First-principles data

Cs2Cd2O3 (C2/m) by DFT-HSE06 -> theoretical electronic band gap 2.4 eV